* K2Ca2BiAs (P4mm), (001) plane strained biaxially by +0.75%: r²SCAN lattice parameter a 5.280 angstrom, cell parameter along the c axis 8.031 angstrom, mass density 3.279 g/cm^3, mean nearest-neighbour (NN) spacing 3.179 angstrom, minimum first-shell coordination distance d_min of Bi 3.185 angstrom, maximum distance from Bi to its first-shell neighbors 3.442 angstrom
* Sn3S2Se4 (Cm), +1.5% equibiaxial strain in (001), other strain components zero: vdW-DF-C09 calculated minimum direct energy gap 0.831 eV